crystal & symmetry & system & expt. & theory & remark & formation enthalpy [eV per atom] \\
\hline
1T-FeCl2 & P-3m1 & sheet, 1 layer & - & rev-vdW-DF2 & - & -0.79 \\
PbCd$_2$Sn$_2$S$_5$ & No. 139 & - & - & PBE & - & -0.47 \\
LiNbO$_3$ & No. 12 & - & LiNbO3 (hexagonal, R3c): formation enthalpy -1365.2 kJ/mol (298 K) & PBE & - & -2.55 \\
Cu$_3$Mg$_3$P$_4$ & No. 215 & - & - & LDA & doubtful: it includes the strain energy of another functional's geometry & -0.14 \\
LiBaBi & No. 187 & - & - & PBE+rVV10L & doubtful: it includes the strain energy of another functional's geometry & -0.78 \\
CoCu & No. 187 & - & - & r2SCAN & doubtful: it includes the strain energy of another functional's geometry & 0.11 \\
BaSrPb$_2$O$_6$ & No. 44 & - & - & PBEsol & - & -1.79 \\
Hf5ZrN8 & I-4 & - & - & PET-OMat-S (machine-learned potential) & - & -1.55 \\
TlInTe$_5$ & No. 82 & - & - & PBEsol & - & -0.11 \\
CdZnAlGa$_3$O$_8$ & No. 160 & - & - & LAK & doubtful: it includes the strain energy of another functional's geometry & -2.23 \\
BaSn$_5$ & No. 191 & - & - & r²SCAN+rVV10 & doubtful: it includes the strain energy of another functional's geometry & -0.33 \\
InSbSeTe2 & Imm2 & - & - & PBE & doubtful: it includes the strain energy of another functional's geometry & -0.12 \\
Ti4Ge2Ni5Si & C2 & - & - & BLYP & doubtful: it includes the strain energy of another functional's geometry & -0.26 \\
rhombohedral ScF$_3$ & No. 167 & - & ScF3 (hexagonal): formation enthalpy -1648.9 kJ/mol (298 K) & LDA & doubtful & -4.17 \\
Zn$_4$Sn$_2$SiGeN$_8$ & No. 1 & - & - & PBEsol & - & -0.32 \\
In$_6$Ga$_6$Te$_2$SSe$_9$ & No. 157 & - & - & PBE+D3(BJ) & - & -0.45 \\
SrCaIr$_3$O$_8$ & No. 160 & - & - & SevenNet-0 (machine-learned potential) & - & -1.47 \\
MoPAs & Cmc21 & - & - & PET-OMat-S (machine-learned potential) & - & -0.38 \\
TaVO$_5$ & No. 11 & - & - & PBE & - & -2.54 \\
TaVSb$_2$O$_{10}$ & No. 8 & - & - & LDA & doubtful: it includes the strain energy of another functional's geometry & -2.18 \\
ordered Mg$_{0.2}$Zn$_{0.8}$S & No. 160 & - & - & PET-OMat-S (machine-learned potential) & - & -0.93 \\
BaSr$_3$Hg$_2$Bi$_4$ & No. 8 & - & - & PBE & doubtful: it includes the strain energy of another functional's geometry & -0.66 \\
GaB2P3 & Cmc21 & - & - & PBEsol+D3 & - & -0.26 \\
Ni$_2$Au$_2$In$_3$Sn$_3$ & No. 156 & - & - & PBEsol & - & -0.23 \\
Ga$_3$P$_2$As & No. 156 & - & - & MS2 & doubtful: it includes the strain energy of another functional's geometry & -0.36 \\
InAl4GaN6 & Pm & - & - & LDA & doubtful: it includes the strain energy of another functional's geometry & -1.21 \\
ordered Sn$_{0.5}$Si$_{0.5}$O$_2$ & No. 5 & - & - & r2SCAN & - & -2.22 \\
tetragonal FeTe & - & - & - & PBE+D2 & doubtful: it includes the strain energy of another functional's geometry & 0.01 \\
RuIr & No. 164 & - & - & MACE-MPA-0 (machine-learned potential) & - & -0.01 \\
Cd1 Sb2 Zr1 & P3m1, no. 156 & - & - & PBE & - & -0.12 \\
ordered MnSi$_{0.5}$Ge$_{0.5}$ & No. 4 & - & - & PET-OMat-S (machine-learned potential) & - & -0.28 \\
WMoGeSi3 & Amm2 & - & - & vdW-DF-cx & doubtful: it includes the strain energy of another functional's geometry & -0.35 \\